Simulation summary

At the optB88-vdW//rev-vdW-DF2 level, the reaction CoH(PF3)4(g) + (CH3)3CNH2(g) → Co(s) + 4 PF3(g) + 1/4 C2H4(g) + HCN(g) + 5/2 CH4(g) (remark: this method missed its lab check, putting depositions too far uphill) shows an electronic reaction energy of 3.11 eV, a reaction free energy with each gas at 1 bar (200 °C) of -1.64 eV, a reaction free energy with each gas at 1 bar (300 °C) of -2.53 eV and a reaction free energy with each gas at 1 bar (400 °C) of -3.40 eV. At the RPBE//rev-vdW-DF2 level, the reaction Ir(hfac)(CO)2(g) + 1/4 CH3OH(g) → Ir(s) + Hhfac(g) + 9/4 CO(g) (Hhfac: hexafluoroacetylacetone (enol), hfac: hexafluoroacetylacetonate) (remark: this method missed its lab check, putting depositions too far uphill) shows an electronic reaction energy of 1.54 eV, a reaction free energy with each gas at 1 bar (200 °C) of -0.07 eV, a reaction free energy with each gas at 1 bar (300 °C) of -0.38 eV and a reaction free energy with each gas at 1 bar (400 °C) of -0.68 eV. At the r²SCAN+rVV10//rev-vdW-DF2 level, tungsten growth via WF6(gas) + 3/2 (CH3)3CNH2(gas) → W(solid) + 9/8 CH3C(CH2)CH3(gas) + 3/2 HCN(gas) + 6 HF(gas) (remark: this method missed its lab check, putting depositions too far uphill) shows an electronic reaction energy of 8.08 eV, a reaction free energy with each gas at 1 bar (200 °C) of 3.29 eV, a reaction free energy with each gas at 1 bar (300 °C) of 2.39 eV and a reaction free energy with each gas at 1 bar (400 °C) of 1.48 eV. According to rev-vdW-DF2, the reaction 5 MoH2Cp2(g) + 6 SiH3Cl(g) → Mo5Si3(s) + 10 CpH(g) + 3 SiCl2(g) + 9 H2(g) (remark: this method missed its lab check, putting depositions too far uphill) has an electronic reaction energy of 1.33 eV, a reaction free energy with each gas at 1 bar (200 °C) of -6.30 eV, a reaction free energy with each gas at 1 bar (300 °C) of -7.88 eV and a reaction free energy with each gas at 1 bar (400 °C) of -9.43 eV. At the r²SCAN+rVV10//rev-vdW-DF2 level, the net deposition reaction TiF4 (g) + 4 SiH3CH3 (g) -> TiSi2 (s) + 2 SiF2 (g) + 4 H2 (g) + 4 CH4 (g) (remark: this method missed its lab check, putting depositions too far uphill) shows an electronic reaction energy of 1.16 eV, a reaction free energy with each gas at 1 bar (200 °C) of -1.51 eV, a reaction free energy with each gas at 1 bar (300 °C) of -2.05 eV and a reaction free energy with each gas at 1 bar (400 °C) of -2.60 eV. At the r²SCAN+rVV10//rev-vdW-DF2 level, the reaction 1/2 [NiCl2]2(g) + 1/3 B2H6(g) → Ni(s) + 2/3 BCl3(g) + H2(g) (remark: this method missed its lab check, putting depositions too far uphill) shows an electronic reaction energy of -1.41 eV, a reaction free energy with each gas at 1 bar (200 °C) of -1.79 eV, a reaction free energy with each gas at 1 bar (300 °C) of -1.85 eV and a reaction free energy with each gas at 1 bar (400 °C) of -1.90 eV. At the optB88-vdW//rev-vdW-DF2 level, the reaction 2 NiCp2(g) + 3 [Al(CH3)2Cl]2(g) + 31/6 H2(g) → Ni2Al3(s) + 3 Al(CH3)Cl2(g) + 4 CpH(g) + 2/3 C2H4(g) + 23/3 CH4(g) (remark: this method missed its lab check, putting depositions too far uphill) shows an electronic reaction energy of -4.45 eV, a reaction free energy with each gas at 1 bar (200 °C) of -7.09 eV, a reaction free energy with each gas at 1 bar (300 °C) of -7.76 eV and a reaction free energy with each gas at 1 bar (400 °C) of -8.38 eV. According to optB88-vdW//rev-vdW-DF2, the reaction 2 Cu(hfac)(cod)(g) → Cu(s) + Cu(hfac)2(g) + 2 cod(g) (cod: 1,5-cyclooctadiene, hfac: hexafluoroacetylacetonate) (remark: this method missed its lab check, putting depositions too far uphill) has an electronic reaction energy of 1.07 eV, a reaction free energy with each gas at 1 bar (200 °C) of 0.25 eV, a reaction free energy with each gas at 1 bar (300 °C) of 0.09 eV and a reaction free energy with each gas at 1 bar (400 °C) of -0.07 eV. According to rev-vdW-DF2, the reaction Pt(CH3)2(CO)2(g) + 1/3 H2(g) → Pt(s) + 1/3 C2H4(g) + 2 CO(g) + 4/3 CH4(g) (remark: this method missed its lab check, putting depositions too far uphill) has an electronic reaction energy of 0.00 eV, a reaction free energy with each gas at 1 bar (200 °C) of -1.46 eV, a reaction free energy with each gas at 1 bar (300 °C) of -1.74 eV and a reaction free energy with each gas at 1 bar (400 °C) of -2.02 eV. At the r²SCAN+rVV10//rev-vdW-DF2 level, the reaction Ru(hfac)2(CO)2(g) + 5/2 CH3OH(g) + 6 O2(g) → Ru(s) + 6 CO2(g) + 17/2 CO(g) + 12 HF(g) (hfac: hexafluoroacetylacetonate) (remark: this method missed its lab check, putting depositions too far uphill) shows an electronic reaction energy of -17.98 eV, a reaction free energy with each gas at 1 bar (200 °C) of -31.14 eV, a reaction free energy with each gas at 1 bar (300 °C) of -33.68 eV and a reaction free energy with each gas at 1 bar (400 °C) of -36.21 eV. At the optB88-vdW//rev-vdW-DF2 level, the reaction Ru(chd)(CO)3(g) + Al(CH3)3(g) → RuAl(s) + C6H6(g) + 1/4 C2H4(g) + 3 CO(g) + 5/2 CH4(g) (chd: 1,3-cyclohexadiene) (remark: this method missed its lab check, putting depositions too far uphill) shows an electronic reaction energy of -0.06 eV, a reaction free energy with each gas at 1 bar (200 °C) of -3.07 eV, a reaction free energy with each gas at 1 bar (300 °C) of -3.65 eV and a reaction free energy with each gas at 1 bar (400 °C) of -4.22 eV. According to r²SCAN+rVV10//rev-vdW-DF2, the reaction Mo(acac)3(g) + 5/4 CH3CH2OH(g) → Mo(s) + 7/2 CH3CCC(CH3)O(g) + 15/4 H2O(g) (acac: acetylacetonate) (remark: this method missed its lab check, putting depositions too far uphill) has an electronic reaction energy of 9.61 eV, a reaction free energy with each gas at 1 bar (200 °C) of 4.66 eV, a reaction free energy with each gas at 1 bar (300 °C) of 3.71 eV and a reaction free energy with each gas at 1 bar (400 °C) of 2.77 eV.